RPBE on r²SCAN geometries predicts that Re on Ti's site in amorphous TiB2 (mean over sites) (remark: not checked against measurements; a learned potential made the glass; sites were chosen for an easy hop of the host's atom) has a barrier to hop into a neighbouring Ti vacancy of 2.25 eV.
LAK on r²SCAN geometries gives an O atom (bonded to 3 In and 1 Zn; 2.66 Å from the defect) at an O vacancy holding one H (charge +1; as H on metal; the missing O was bonded to 4 In; nearest metals In at 1.9 Å, In at 2.1 Å, In at 2.4 Å, In at 2.6 Å and In at 3.3 Å) in amorphous In-Zn oxide (In:Zn = 2:1) (remark: such values missed their lab check; a learned potential made the glass; the sign means little, as η is near 1) a quadrupole coupling C_Q of ¹⁷O of -2.28 MHz.
DFT-r2SCAN gives interstitial H (charge +1) in amorphous In-Ga oxide (In:Ga = 1:1) (remark: not checked against measurements; a learned potential made the glass; without the cell's charged background, about 0.2 eV higher per unit of positive charge; with the core hole its sign may differ; some sites include a lasting rearrangement of the glass) an initial-state O 1s binding-energy shift (averaged over the O other than a hydroxyl's within 4 Å of the defect, relative to the same atoms without it, mean over 32 sites) of 0.12 eV, an initial-state O 1s binding-energy shift (averaged over the O other than a hydroxyl's within 4 Å of the defect, relative to the same atoms without it, lowest of 32 sites) of -0.04 eV and an initial-state O 1s binding-energy shift (averaged over the O other than a hydroxyl's within 4 Å of the defect, relative to the same atoms without it, highest of 32 sites) of 0.27 eV.
r²SCAN on r²SCAN+rVV10 geometries gives a surface Ta atom (bonded to 5 N, and to Cl of the adsorbate; 0.6 Å below the adsorbate-free surface's top heavy atom; one of 5 alike) beside intact adsorbed Si2Cl6 on bare, distorted (100) surface of cubic TaN (coverage 0.65 per nm²) (remark: the thin slab distorts; the surface is metastable, as it has a lower form; partly dissociated, with a bond stretched by over 18%) a Bader charge of Ta (ground state) of 1.91 e, a Bader charge of Ta (with the core hole, counting its charge) of 1.41 e and a range of the initial-state Ta 4f7/2 shifts over the like atoms (highest less lowest) of 0.08 eV.
HISS predicts that an O vacancy with added H near the SiO2/Si(001) interface (0.3 Å into the Si from interface 1) (remark: one site in one model; its depth differs with its charge; not checked against measurements) has a binding energy (positive if bound) relative to a free H atom (charge 0 before and after) of 1.24 eV.
TASK predicts that Ti on Hf's site near the interface of monoclinic HfO2(001) on amorphous SiO2 (0.8 Å into the monoclinic HfO2 from interface 2, at a site bonded to 7 O) (remark: one site in one model; one charge is only metastable; the same calculation in HSE06 missed its lab check) has a transition level above valence band of monoclinic HfO2 (-1/-2) of 6.38 eV.
DFT-r2SCAN predicts that Ag at the Nb position in trigonal LiNbO3 has a Bader charge of the Ag atom (defect charge +6) of 1.39 e, a Bader charge of the Ag atom (defect charge +4) of 1.37 e, a Bader charge of the Ag atom (defect charge +3) of 1.38 e, a Bader charge of the Ag atom (defect charge 0) of 1.59 e, a Bader charge of the Ag atom (defect charge -1) of 1.46 e and a Bader charge of the Ag atom (defect charge -3) of 1.10 e.
LAK on r²SCAN geometries predicts that an In atom (bonded to 6 O; 2.53 Å from the defect) at an O vacancy (charge +2; the missing O was bonded to 2 In and 1 Ga; nearest metals Ga at 2.3 Å, In at 2.5 Å, In at 2.5 Å, Ga at 2.6 Å and In at 2.9 Å) in a-In-Ga-O (cation ratio In:Ga = 3:1) (remark: such values missed their lab check, which had only other elements; a learned potential made the glass) has a quadrupole coupling C_Q of ¹¹⁵In of -275 MHz.
DFT-HSE06 predicts that the Fe interstitial in polar orthorhombic ZrO2 (remark: a lower state may be missing; this method missed its lab check on levels) has an emission width at 300 K (hole capture at charge +1) of 0.64 eV.
TASK gives O on N's site near the interface of pseudomorphic Al0.25Ga0.75N on GaN(0001) (3.4 Å into the Al0.25Ga0.75N from interface 1, the Ga face, (0001), of GaN against Al0.25Ga0.75N) (remark: one site in one model; shallow levels aren't counted) a stable charge across the gap of GaN of 1 e.
DFT-PBEsol predicts that the band of the O-H stretch of hydrogen-bonded OH bonded to two Al (the highest in wavenumber of 4 such; one mode per cell) at the reacting site after the step O-H* + (O)2HfCl2* → (O)3HfCl* + HCl (earlier: HfCl4 binds at O-H and loses Cl as HCl, then the grafted group loses Cl as HCl to another O-H) on hydroxylated α-Al2O3(0001) (15.3 bridging OH/nm²) (1.4 nm² cell) (remark: the product may have lower forms) has a mean length of the stretching bonds of 0.972 Å.
rev-vdW-DF2 gives an ordered monolayer of the carboxylic acid C9H18O2 (R-COOH → RCOO* + ½ H2, R = octyl) on Ti(0001) (clean surface) (3.85 molecules per nm², 2 per cell) (remark: this kind of calculation missed its lab check; r2SCAN+rVV10's magnetism here may be an artefact; such changes were mostly too negative; a carboxylate has bent over, and binds through its carbon too; without spin, though the layer may be magnetic) a change in work function on coating of -1.52 eV.